Simulation summary

According to r2SCAN+D3(BJ), N6Zn (space group P21/c) ((001) biaxial strain, ε = +1%) has a d_max from Zn to its first coordination shell of 2.033 Å and a (001) out-of-plane strain of -1.028 %.
At the r2SCAN meta-GGA level, SrCaY2Au4Zn4 (space group C2/m) (-1.2% biaxial strain in the (001) plane) shows a d_max from Zn to its first coordination shell of 2.628 Å and a (001) out-of-plane strain of 1.254 %.
At the r2SCAN meta-GGA level, Ca3ZnO4 (space group Cmmm) (-1.6% uniaxial strain along [001]) shows a d_max from Zn to its first coordination shell of 2.403 Å and a strain averaged over the two transverse directions of 0.591 %.
At the r2SCAN meta-GGA level, Cu4SSe7Sn2Zn2 (space group P1) shows a d_max from Zn to its first coordination shell of 2.490 Å.
At the r2SCAN meta-GGA level, I3PZn3 (space group Pm) (-2.4% uniaxial deformation along [100]) shows a d_max from Zn to its first coordination shell of 2.311 Å and a strain averaged over the two transverse directions of 0.452 %.
According to r2SCAN meta-GGA, Sr2Au2ZnSi5 (space group Amm2) has a d_max from Zn to its first coordination shell of 2.612 Å.
According to r2SCAN meta-GGA, AgPdZn3 (space group C2/c) (P = 5 GPa) has a d_max from Zn to its first coordination shell of 2.983 Å and a dilatation ΔV/V of -3.741 %.
At the r2SCAN meta-GGA level, CaCdZn2S4 (space group Amm2) (+0.75% uniaxial strain along [100]) shows a d_max from Zn to its first coordination shell of 2.407 Å and a strain averaged over the two transverse directions of -0.230 %.
At the r2SCAN meta-GGA level, BaO6Sr2Zn3 (space group C2) (P = 6 GPa) shows a d_max from Zn to its first coordination shell of 1.987 Å and a dilatation ΔV/V of -5.668 %.
At the r2SCAN meta-GGA level, MgSe3Te2Zn4 (space group Cm) ((001) biaxial strain, ε = -1%) shows a d_max from Zn to its first coordination shell of 2.637 Å and a (001) out-of-plane strain of 0.985 %.
At the HSE06 hybrid DFT level, Zn5S2SeTe2 (space group Cm) (+1% biaxial strain in the (001) plane) shows a d_max from Zn to its first coordination shell of 2.674 Å and a (001) out-of-plane strain of -0.931 %.
According to r2SCAN meta-GGA, Cd2Zn2S3Se (space group Cmm2) has a d_max from Zn to its first coordination shell of 2.455 Å.
At the r2SCAN+D3(BJ) level, BiIZn (space group Cmcm) (-0.8% uniaxial deformation along [001]) shows a d_max from Zn to its first coordination shell of 2.696 Å and a strain averaged over the two transverse directions of 0.323 %.
According to r2SCAN meta-GGA, Hg3ZnSeTe3 (space group Pmm2) (+0.8% biaxial strain in the (001) plane) has a d_max from Zn to its first coordination shell of 2.685 Å and a (001) out-of-plane strain of -1.082 %.
At the r2SCAN meta-GGA level, CdS3Zn2 (space group Cc) (P = 2 GPa) shows a d_max from Zn to its first coordination shell of 2.335 Å and a dilatation ΔV/V of -2.591 %.
According to HSE06 hybrid DFT, In2MgSe6Zn2 (space group P1) ((100) biaxial strain, ε = +2%) has a d_max from Zn to its first coordination shell of 2.565 Å and a (100) out-of-plane strain of -1.520 %.
At the r2SCAN meta-GGA level, CaNi3ZnAl (space group P2/m) (-0.5% uniaxial strain along [100]) shows a d_max from Zn to its first coordination shell of 2.596 Å and a strain averaged over the two transverse directions of 0.144 %.
At the r2SCAN meta-GGA level, As3SbSn2Zn2 (space group C2) ((001) biaxial strain, ε = -2.4%) shows a d_max from Zn to its first coordination shell of 2.592 Å and a (001) out-of-plane strain of 1.981 %.